Simulation summary

HSE run on Ba2YAlO5 in P21/m finished: computed bandgap = 5.09 eV
HSE run on PbSnGe2Te4 in R3m finished: computed bandgap = 0.82 eV
r2SCANh run on Li2CaSnGeTe4 in Cm finished: computed bandgap = 1.47 eV
HSE run on CoSc2Ta3O6F12 in P-3 finished: computed bandgap = 2.29 eV
HSE run on PbSn2GeTe4 in Cm finished: computed bandgap = 0.70 eV
optB86b-vdW run on PbLa2Te4 in I-42d finished: computed bandgap = 1.27 eV
HSE run on YGeTaO6 in P312 finished: computed bandgap = 5.12 eV
GGA-PBEsol run on RbNiO2 in Cmcm finished: computed bandgap = 0.34 eV
HSE run on (NF3)(CF4) in R3m finished: computed bandgap = 9.53 eV
HSE run on MgZnS2 in I-42d finished: computed bandgap = 3.88 eV
HSE run on ScSbO4 in P2/c finished: computed bandgap = 4.76 eV
HSE run on Ge11S14 in Amm2 finished: computed bandgap = 1.63 eV